DFT results

Compound, Symmetry, Case, Method, E_ads(S) from the RPA [eV]
YGa6, P4/nbm, "(001) facet, sites: 1", "RPA, on RPBE's structures", -1.37
ZrNiZn4, R3m, "(10-11) facet, sites: 1", "RPA, on RPBE's structures", -1.73